Formula	System	Theory	Remark	Result
gas-phase reaction InMe(NMe2)2 → InMe(NMe2) + NMe2	-	ωB97M(2)//PBE0-D3(BJ)	not checked against measurements	bond-breaking enthalpy at 298 K 249.0 kJ mol⁻¹
gas-phase reaction AlCl3(NMe3) → AlCl3 + NMe3	-	r2SCAN-D4//PBE0-D3(BJ)	this method missed its lab check	bond-breaking enthalpy at 298 K 179.4 kJ mol⁻¹
the gas-phase reaction ZnHCl → ZnCl + H	-	r2SCAN-D4//PBE0-D3(BJ)	-	bond-breaking enthalpy at 298 K 329.0 kJ mol⁻¹
gas-phase reaction LaCp2H → LaCp2 + H	-	ωB97M(2)//PBE0-D3(BJ)	not checked against measurements	bond-breaking enthalpy at 298 K 285.5 kJ mol⁻¹
the gas-phase reaction NbCl4(NCO) → NbCl4 + NCO	-	CCSD(T)//PBE0-D3(BJ)	not checked against measurements	bond-breaking enthalpy at 298 K 305.0 kJ mol⁻¹
gas-phase reaction GaHMe2 → GaMe2 + H	-	PBE0-D3(BJ)	not checked against measurements	bond-breaking enthalpy at 298 K 323.8 kJ mol⁻¹; reaction entropy change at 298 K, 1 bar 115 J/(mol K)
gas-phase reaction RuCp(SiH3)(CO)2 → Ru(SiH3)(CO)2 + Cp	-	PBE0-D3(BJ)	not checked against measurements	bond-breaking enthalpy at 298 K 448.1 kJ mol⁻¹; reaction entropy change at 298 K, 1 bar 225 J/(mol K)
gas-phase reaction ZnEt2(OH2) → ZnEt2 + H2O	-	ωB97M-V//PBE0-D3(BJ)	not checked against measurements	bond-breaking enthalpy at 298 K 22.9 kJ mol⁻¹; ΔG (298 K, 1 bar) -17 kJ mol⁻¹; ΔG (500 K, 1 bar) -45 kJ mol⁻¹; ΔG (700 K, 1 bar) -71 kJ mol⁻¹
the gas-phase reaction SnCl3(OEt) → SnCl3 + OEt	-	ωB97M-V//PBE0-D3(BJ)	not checked against measurements	bond-breaking enthalpy at 298 K 298.0 kJ mol⁻¹; ΔG (298 K, 1 bar) 243 kJ mol⁻¹; ΔG (500 K, 1 bar) 203 kJ mol⁻¹; ΔG (700 K, 1 bar) 164 kJ mol⁻¹
gas-phase reaction BCl3(NHMe2) → BCl3 + HNMe2	-	ωB97M(2)//PBE0-D3(BJ)	this method missed its lab check	bond-breaking enthalpy at 298 K 138.2 kJ mol⁻¹
the gas-phase reaction Al(SiH3)Cl2 → Al(SiH3)Cl + Cl	-	ωB97M-V//PBE0-D3(BJ)	not checked against measurements	bond-breaking enthalpy at 298 K 490.6 kJ mol⁻¹; ΔG (298 K, 1 bar) 447 kJ mol⁻¹; ΔG (500 K, 1 bar) 416 kJ mol⁻¹; ΔG (700 K, 1 bar) 386 kJ mol⁻¹
gas-phase reaction Ti(NMe2)(OH)3 → Ti(NMe2)(OH)2 + OH	-	ωB97M(2)//PBE0-D3(BJ)	not checked against measurements	bond-breaking enthalpy at 298 K 446.6 kJ mol⁻¹
gas-phase reaction TiMe(NMe2)3 → TiMe(NMe2)2 + NMe2	-	ωB97M(2)//PBE0-D3(BJ)	not checked against measurements	bond-breaking enthalpy at 298 K 353.7 kJ mol⁻¹
gas-phase reaction ZrCl(NH2)3 → ZrCl(NH2)2 + NH2	-	ωB97M(2)//PBE0-D3(BJ)	not checked against measurements	bond-breaking enthalpy at 298 K 418.2 kJ mol⁻¹
gas-phase reaction Rh(EtCp)(CO)2 → Rh(CO)2 + EtCp	-	ωB97M(2)//PBE0-D3(BJ)	not checked against measurements; far from the other functionals	bond-breaking enthalpy at 298 K 410.3 kJ mol⁻¹
gas-phase reaction TiCl3(OtBu) → TiCl2(OtBu) + Cl	-	PBE0-D3(BJ)	-	bond-breaking enthalpy at 298 K 387.9 kJ mol⁻¹; reaction entropy change at 298 K, 1 bar 149 J/(mol K)
gas-phase reaction SiI(OMe)3 → SiI(OMe)2 + OMe	-	PBE0-D3(BJ)	not checked against measurements	bond-breaking enthalpy at 298 K 464.5 kJ mol⁻¹; reaction entropy change at 298 K, 1 bar 188 J/(mol K)
gas-phase reaction Mo(CO)5(NCMe) → Mo(CO)5 + MeCN	NCMe: acetonitrile	ωB97M-V//PBE0-D3(BJ)	this method missed its lab check	bond-breaking enthalpy at 298 K 117.8 kJ mol⁻¹; ΔG (298 K, 1 bar) 72 kJ mol⁻¹; ΔG (500 K, 1 bar) 38 kJ mol⁻¹; ΔG (700 K, 1 bar) 5 kJ mol⁻¹
gas-phase reaction Rh(Me-amd)(C2H4)2 → Rh(C2H4)2 + Me-amd	Me-amd: N,N'-dimethylacetamidinato	ωB97M-V//PBE0-D3(BJ)	not checked against measurements; unsure, as CCSD(T) disagrees	bond-breaking enthalpy at 298 K 304.5 kJ mol⁻¹; ΔG (298 K, 1 bar) 249 kJ mol⁻¹; ΔG (500 K, 1 bar) 209 kJ mol⁻¹; ΔG (700 K, 1 bar) 170 kJ mol⁻¹
the gas-phase reaction Ni(nacnac)2 → Ni(nacnac) + nacnac	nacnac: N,N'-dimethyl-2,4-pentanediiminato	ωB97M(2)//PBE0-D3(BJ)	not checked against measurements	bond-breaking enthalpy at 298 K 332.8 kJ mol⁻¹
gas-phase reaction Ir(C5Me5)(chd) → Ir(C5Me5) + chd	chd: 1,3-cyclohexadiene	ωB97M-V//PBE0-D3(BJ)	not checked against measurements	bond-breaking enthalpy at 298 K 453.9 kJ mol⁻¹; ΔG (298 K, 1 bar) 384 kJ mol⁻¹; ΔG (500 K, 1 bar) 336 kJ mol⁻¹; ΔG (700 K, 1 bar) 289 kJ mol⁻¹
the gas-phase reaction TaCl3(NH2)2 → TaCl3(NH2) + NH2	-	CCSD(T)//PBE0-D3(BJ)	not checked against measurements	bond-breaking enthalpy at 298 K 359.1 kJ mol⁻¹
gas-phase reaction ZrCpF3 → ZrCpF2 + F	-	ωB97M-V//PBE0-D3(BJ)	not checked against measurements	bond-breaking enthalpy at 298 K 625.2 kJ mol⁻¹; ΔG (298 K, 1 bar) 577 kJ mol⁻¹; ΔG (500 K, 1 bar) 545 kJ mol⁻¹; ΔG (700 K, 1 bar) 514 kJ mol⁻¹
the gas-phase reaction P(NMe2)3 → P(NMe2)2 + NMe2	-	ωB97M(2)//PBE0-D3(BJ)	not checked against measurements	bond-breaking enthalpy at 298 K 297.7 kJ mol⁻¹